Simulation summary

Within r²SCAN, the (101) surface of Tb2Ir2Pb [C2/c] is found to have a work function φ of 3.7 eV. Within r²SCAN, the (010) surface of La3Ni3Si7 [Amm2] (no spin) is found to have a work function φ of 3.7 eV. Within r²SCAN, the (21-1) surface plane of monoclinic Ni5Ge3 [C2/c, no. 15] (without spin polarization) is found to have a work function φ of 4.8 eV. Within GGA-PBEsol, the (112) surface plane of tetragonal ZrNiGe2 [P4/nmm, no. 129] (without spin polarization) is found to have a work function φ of 4.4 eV.